crystal & space group & theory & ε$_{inf}$ & lowest zone-centre optical mode frequency [cm^-1] & highest optical phonon frequency for q → 0 including the nonanalytic term [cm^-1] \\
\hline
Y$_{3}$In$_{5}$O$_{12}$ & Ia$\bar{3}$d, No. 230 & DFT (r2SCAN) & 4.18 & 61 & 686 \\